{"compound": "amorphous In-Ga-Zn-O (In:Ga:Zn = 1:3:6)", "system": "H on metal at an O vacancy holding one H (charge -1; with two electrons trapped on metals)", "method": "r²SCAN", "remark": "such values missed their lab check, which had only other elements; a learned potential made the glass; some sites may ionize in a larger cell; some sites aren't minima in HSE06; some sites include a lasting rearrangement of the glass; most sites are probably less stable than at charge +1", "mean abs(C_Q) for ²H over 12 sites [MHz]": 0.066, "smallest absolute ²H quadrupole coupling constant C_Q among 12 sites [MHz]": 0.028, "maximum magnitude of the ²H quadrupolar coupling constant C_Q over 12 sites [MHz]": 0.096, "1σ spread in the magnitude of C_Q(²H) across 12 sites [MHz]": 0.018, "size of the quadrupole coupling C_Q of ²H (mean over the 4 sites where it's bonded to 1 Ga and 1 Zn) [MHz]": 0.076, "size of the quadrupole coupling C_Q of ²H (mean over the 3 sites where it's bonded to 1 In and 1 Zn) [MHz]": 0.066}
{"compound": "amorphous InGaZnO4 of low density (5.24 g/cm³)", "system": "hydroxyl's H at interstitial H (charge +1)", "method": "LAK on r2SCAN geometries", "remark": "such values missed their lab check, which had only other elements; a learned potential made the glass; some sites aren't minima in HSE06; some sites include a lasting rearrangement of the glass", "mean abs(C_Q) for ²H over 31 sites [MHz]": 0.264, "smallest absolute ²H quadrupole coupling constant C_Q among 31 sites [MHz]": 0.181, "maximum magnitude of the ²H quadrupolar coupling constant C_Q over 31 sites [MHz]": 0.304, "1σ spread in the magnitude of C_Q(²H) across 31 sites [MHz]": 0.034, "mean abs(C_Q) for ²H over the 5 sites whose O is coordinated to 1 Ga + 1 Zn [MHz]": 0.244, "size of the quadrupole coupling C_Q of ²H (mean over the 4 sites where its O is bonded to 2 In) [MHz]": 0.251}
{"compound": "amorphous In-Ga-Zn oxide (In:Ga:Zn = 5:1:6)", "system": "hydroxyl's H at interstitial H (charge +1)", "method": "HSE06 on r2SCAN geometries", "remark": "such values missed their lab check, which had only other elements; a learned potential made the glass; some sites include a lasting rearrangement of the glass", "mean abs(C_Q) for ²H over 16 sites [MHz]": 0.250, "smallest absolute ²H quadrupole coupling constant C_Q among 16 sites [MHz]": 0.161, "maximum magnitude of the ²H quadrupolar coupling constant C_Q over 16 sites [MHz]": 0.306, "1σ spread in the magnitude of C_Q(²H) across 16 sites [MHz]": 0.046, "mean abs(C_Q) for ²H over the 8 sites whose O is coordinated to 2 In + 1 Zn [MHz]": 0.250, "mean abs(C_Q) for ²H over the 5 sites whose O is coordinated to 1 In + 2 Zn [MHz]": 0.241}
{"compound": "amorphous In-Ga-Zn-O (In:Ga:Zn = 10:1:1)", "system": "hydroxyl's H at interstitial H (charge -1; with two electrons trapped on metals)", "method": "LAK on r2SCAN geometries", "remark": "such values missed their lab check, which had only other elements; a learned potential made the glass; most sites may ionize in a larger cell; some sites aren't minima in HSE06; most sites include a lasting rearrangement of the glass; most sites are probably less stable than at charge +1", "mean abs(C_Q) for ²H over 17 sites [MHz]": 0.246, "smallest absolute ²H quadrupole coupling constant C_Q among 17 sites [MHz]": 0.169, "maximum magnitude of the ²H quadrupolar coupling constant C_Q over 17 sites [MHz]": 0.291, "1σ spread in the magnitude of C_Q(²H) across 17 sites [MHz]": 0.035, "size of the quadrupole coupling C_Q of ²H (mean over the 4 sites where its O is bonded to 2 In) [MHz]": 0.214, "mean abs(C_Q) for ²H over the 3 sites whose O is coordinated to 2 In + 1 Zn [MHz]": 0.252}
{"compound": "amorphous In-Ga-Zn-O (In:Ga:Zn = 1:1:2)", "system": "H on metal at an O vacancy holding one H (charge -1; with two electrons trapped on metals)", "method": "LAK on r2SCAN geometries", "remark": "such values missed their lab check, which had only other elements; a learned potential made the glass; most sites may ionize in a larger cell; most sites include a lasting rearrangement of the glass; most sites are probably less stable than at charge +1", "mean abs(C_Q) for ²H over 13 sites [MHz]": 0.069, "smallest absolute ²H quadrupole coupling constant C_Q among 13 sites [MHz]": 0.047, "maximum magnitude of the ²H quadrupolar coupling constant C_Q over 13 sites [MHz]": 0.085, "1σ spread in the magnitude of C_Q(²H) across 13 sites [MHz]": 0.012, "size of the quadrupole coupling C_Q of ²H (mean over the 4 sites where it's bonded to 1 Ga and 1 Zn) [MHz]": 0.075, "size of the quadrupole coupling C_Q of ²H (mean over the 4 sites where it's bonded to 1 In and 1 Zn) [MHz]": 0.067}
{"compound": "a-InZnO (In:Zn = 1:5)", "system": "H on metal at an O vacancy holding two H (charge 0)", "method": "HSE06 on r2SCAN geometries", "remark": "such values missed their lab check, which had only other elements; a learned potential made the glass", "mean abs(C_Q) for ²H over 4 sites [MHz]": 0.066, "smallest absolute ²H quadrupole coupling constant C_Q among 4 sites [MHz]": 0.054, "maximum magnitude of the ²H quadrupolar coupling constant C_Q over 4 sites [MHz]": 0.088, "1σ spread in the magnitude of C_Q(²H) across 4 sites [MHz]": 0.015}
{"compound": "amorphous In-Ga-Zn-O (In:Ga:Zn = 3:1:1)", "system": "H on metal at interstitial H (charge -1)", "method": "LAK on r2SCAN geometries", "remark": "such values missed their lab check, which had only other elements; a learned potential made the glass; most sites include a lasting rearrangement of the glass; most sites probably have a lower form", "size of the quadrupole coupling C_Q of ²H (mean over the 4 sites where it's bonded to 1 In and 1 Zn) [MHz]": 0.051}
{"compound": "amorphous In-Ga-Zn-O (In:Ga:Zn = 3:1:2)", "system": "H on metal at an O vacancy holding one H (charge -1; with two electrons trapped on metals)", "method": "r²SCAN", "remark": "such values missed their lab check, which had only other elements; a learned potential made the glass; most sites may ionize in a larger cell; some sites include a lasting rearrangement of the glass; most sites are probably less stable than at charge +1", "mean abs(C_Q) for ²H over 10 sites [MHz]": 0.060, "smallest absolute ²H quadrupole coupling constant C_Q among 10 sites [MHz]": 0.037, "maximum magnitude of the ²H quadrupolar coupling constant C_Q over 10 sites [MHz]": 0.087, "1σ spread in the magnitude of C_Q(²H) across 10 sites [MHz]": 0.017, "size of the quadrupole coupling C_Q of ²H (mean over the 3 sites where it's bonded to 2 In) [MHz]": 0.051, "size of the quadrupole coupling C_Q of ²H (mean over the 3 sites where it's bonded to 1 In and 1 Zn) [MHz]": 0.071}
{"compound": "amorphous In-Ga-Zn-O (In:Ga:Zn = 2:1:1)", "system": "H on metal at an O vacancy holding one H (charge +1)", "method": "LAK on r2SCAN geometries", "remark": "such values missed their lab check, which had only other elements; a learned potential made the glass; some sites include a lasting rearrangement of the glass", "mean abs(C_Q) for ²H over 20 sites [MHz]": 0.054, "smallest absolute ²H quadrupole coupling constant C_Q among 20 sites [MHz]": 0.022, "maximum magnitude of the ²H quadrupolar coupling constant C_Q over 20 sites [MHz]": 0.086, "1σ spread in the magnitude of C_Q(²H) across 20 sites [MHz]": 0.018, "size of the quadrupole coupling C_Q of ²H (mean over the 3 sites where it's bonded to 1 Ga and 1 Zn) [MHz]": 0.069, "size of the quadrupole coupling C_Q of ²H (mean over the 3 sites where it's bonded to 2 In) [MHz]": 0.046}
{"compound": "a-InZnO (In:Zn = 1:3)", "system": "hydroxyl's H at an O vacancy holding two H (charge +2)", "method": "LAK on r2SCAN geometries", "remark": "such values missed their lab check, which had only other elements; a learned potential made the glass", "mean abs(C_Q) for ²H over 4 sites [MHz]": 0.231, "smallest absolute ²H quadrupole coupling constant C_Q among 4 sites [MHz]": 0.168, "maximum magnitude of the ²H quadrupolar coupling constant C_Q over 4 sites [MHz]": 0.275, "1σ spread in the magnitude of C_Q(²H) across 4 sites [MHz]": 0.049}